Calculated properties

compound & system & functional & remark & result \\
\hline
(2×1)-reconstructed Ge(100) surface with each dimer atom capped by a single H & etch step F2(g) → F (on a further Ge) + F (on the site's neighbour H), with the surface's Ge-H (the named bond) parted, which frees HF (the first reaction of F2 near the Ge-H end group's bond of (*Ge)2(*GeH)GeH), lateral cell size: 1.28 nm² & r2SCAN+rVV10 & - & ΔZPE of reaction, from isolated reactants to product 0.07 eV \\
amorphous La2Si2O7 & reaction Si-O + HCl → Si-Cl + H-O of one molecule with one Si-O bond, at one 1.61 Å bond picked for a low transition state, with the attacked Si bonded to 4 O, and the leaving O to 1 Si and 2 La at angles of 99° and 109° to the bond & r2SCAN+rVV10 & a learned potential made the glass; other bonds change too; the molecule falls apart with no barrier; the attacked bond doesn't fully break; includes a lasting rearrangement of the glass & ZPE-corrected minus uncorrected reaction energy (both measured from the free gas and the empty glass) 0.16 eV \\